Calculations on BiO6Sr2Tm [No. 14] with r2SCANh (remark: 4f levels left out) yield a theoretical smallest valence-to-conduction band separation at the same k-point of 3.96 eV and a theoretical SOC-corrected band gap of 3.79 eV. Calculations on the (100) surface plane of Fe5IrSi2 [No. 115] with r2SCAN yield a surface energy σ of 2.1 J/m². Calculations on SbSiTe3 [R-3] (temperature: 300, bands: hse06, carriers: holes, doping: 19) with phonons at Γ and the response to a field (r2SCAN+rVV10) yield a static dielectric constant used in AMSET of 33.4 and a ħω_po of 17 meV. Calculations on the (100) surface plane of Fe3Ni2 [No. 123] with r2SCAN yield a surface energy σ of 2.6 J/m². With Meep, on r2SCAN+U with the gap of HSE06, we obtain for Cr3NaO8 [No. 12] a WGP extinction ratio at 193 nm of 25.1 dB and a transmission of the wire grid at 193 nm of 30 %. Calculations on Cd4HgS5 [No. 82] with r2SCAN yield a bulk modulus K of 60 GPa. Calculations on CdSSe4Zn4 [No. 44] with derived from AMSET without the carriers' screening of phonons (r2SCAN's bands fitted to HSE06's, with spin-orbit coupling), and from the phonons' Boltzmann equation (r2SCAN) yield a figure of merit zT at 900 K and optimal electron doping, with κ_l scaled from its 300 K value of 0.152. Calculations on MoOsTa2 [No. 225] with r2SCAN, from the Fermi surface yield a ⟨ω_p⟩ of 4.27 eV. With r2SCAN+U, we obtain for quadruple perovskite Cr4Cu3O12Y a formation energy per atom of -2.0 eV per atom. Calculations on TeZr7 [No. 225] with the Boltzmann equation for a metal (on r2SCAN's electron-phonon coupling, with PBEsol's spin-orbit correction) yield an electron MFP at 300 K (r²SCAN, incl. SOC correction if any) of 2.4 nm, a ρ_ph(300 K) from r2SCAN with any SOC correction of 45.58 micro-ohm cm, an electrical resistivity of a square nanowire 8 nm wide at 300 K (r2SCAN, with any SOC correction) of 57.3 micro-ohm cm, an electron transport relaxation time τ_tr at 300 K (Drude model, r2SCAN, incl. any SOC correction) of 4.7 fs, a resistivity along the most resistive direction divided by that along the least resistive (r²SCAN, any spin-orbit correction included) of 1.00 and a phonon-limited resistivity at 300 K along the most conductive direction (r2SCAN, with any spin-orbit correction) of 45.58 micro-ohm cm. With r2SCAN, we obtain for BBe3Co4 [No. 123] a formation energy per atom of -0.2 eV per atom. Calculations on the (11-23) surface plane of CaO6Pb2Ru [No. 148] with r2SCAN yield a surface energy σ of 0.8 J/m².